Simulation summary

Crystal	Space group	System	Method	Remark	Result	experiment
Ga3Al4N7	Cm	Fe substituting for Ga (site 3 of 3), 1 in 6	DFT (r2SCAN)	-	calculated width of the largest electronic gap close to EF 1.675 eV; calculated highest occupied to lowest unoccupied eigenvalue gap 1.675 eV	-
wurtz-kesterite Ag2ZnSiS4	-	cadmium on the zinc site (CdZn), substituted fraction x = 1/4	DFT (r2SCAN)	-	calculated width of the largest electronic gap close to EF 2.135 eV; calculated highest occupied to lowest unoccupied eigenvalue gap 2.135 eV	undoped Ag2ZnSiS4 (monoclinic, Pc): band gap = 3.28 eV (direct)
Pb2SeO4F2	#15	nitrogen on the oxygen site (NO) (site 1 of 2), substituted fraction x = 1/16	HISS	-	calculated width of the largest electronic gap close to EF 3.380 eV; calculated highest occupied to lowest unoccupied eigenvalue gap 3.380 eV; cell spin magnetic moment 1 Bohr magnetons; maximum spin magnetic moment on a single atom 0.672 Bohr magnetons	-
YAlGeO5	#55	antimony on the germanium site (SbGe), substituted fraction x = 1/4	DD-RSH-CAM	-	calculated width of the largest electronic gap close to EF 2.931 eV; calculated highest occupied to lowest unoccupied eigenvalue gap 2.840 eV; cell spin magnetic moment 1 Bohr magnetons; maximum spin magnetic moment on a single atom 0.139 Bohr magnetons	-
Cd4ZnSSe4	#160	-	DFT-PBEsol	-	calculated width of the largest electronic gap close to EF 0.537 eV; calculated highest occupied to lowest unoccupied eigenvalue gap 0.537 eV	-
InGa3Al2N6	#5	carbon on the nitrogen site (CN) (site 1 of 3), substituted fraction x = 1/18	hybrid DFT (HSE06)	doubtful	calculated width of the largest electronic gap close to EF 1.402 eV	-
B4P2AsSb	#160	-	N12-SX	-	calculated width of the largest electronic gap close to EF 0.943 eV; calculated highest occupied to lowest unoccupied eigenvalue gap 0.943 eV	-
chalcopyrite AgGaSe2	-	aluminum on the gallium site (AlGa), substituted fraction x = 1/10	hybrid DFT (HSE06)	-	calculated width of the largest electronic gap close to EF 1.501 eV; calculated highest occupied to lowest unoccupied eigenvalue gap 1.501 eV	undoped AgGaSe2 (chalcopyrite, I-42d): band gap = 1.83 eV (300 K)
MgAl2GeN4	#6	neutral magnesium-on-germanium antisite defect (MgGe), 32-atom supercell	hybrid DFT (HSE06)	-	calculated width of the largest electronic gap close to EF 2.923 eV; calculated highest occupied to lowest unoccupied eigenvalue gap 0.217 eV; cell spin magnetic moment 2 Bohr magnetons; maximum spin magnetic moment on a single atom 0.844 Bohr magnetons	-
Rb3NaBe2F8	#164	neutral missing fluorine atom (VF) (5-fold site), 28-atom supercell	DD-r2SCANH	-	calculated width of the largest electronic gap close to EF 7.153 eV; calculated highest occupied to lowest unoccupied eigenvalue gap 3.531 eV; cell spin magnetic moment 1 Bohr magnetons; maximum spin magnetic moment on a single atom 0.049 Bohr magnetons	-
Al2S2Se	#109	neutral missing sulfur atom (VS), 40-atom supercell	DFT-PBEsol	-	calculated width of the largest electronic gap close to EF 2.118 eV; calculated highest occupied to lowest unoccupied eigenvalue gap 2.118 eV	-
Na2PdH4	#139	silver on the palladium site (AgPd), substituted fraction x = 1/4	hybrid DFT (HSE06)	-	calculated width of the largest electronic gap close to EF 2.327 eV; calculated highest occupied to lowest unoccupied eigenvalue gap 0.000 eV	-
Zr2N2Se	#194	-	hybrid DFT (HSE06)	-	calculated width of the largest electronic gap close to EF 1.170 eV; calculated highest occupied to lowest unoccupied eigenvalue gap 1.170 eV	-
Cu2ZnSnS4	#82	gold on the copper site (AuCu) (site 2 of 2), substituted fraction x = 1/8	hybrid DFT (HSE06)	doubtful	calculated width of the largest electronic gap close to EF 1.233 eV	-
KH3Cu2S2O10	C2/m	neutral S interstitial, 36-atom cell	hybrid DFT (HSE06)	doubtful	calculated width of the largest electronic gap close to EF 2.196 eV	-
ordered MoSe0.75Te1.25	#6	-	r2SCAN+rVV10	-	calculated width of the largest electronic gap close to EF 0.676 eV; calculated highest occupied to lowest unoccupied eigenvalue gap 0.676 eV	-